Sc4Pt2AuAg [R-3m], (11-20) surface, 7.0 Å film; HSE06 hybrid DFT (remark: doubtful: it includes the strain energy of another functional's geometry); specific surface energy 1.21 J m-2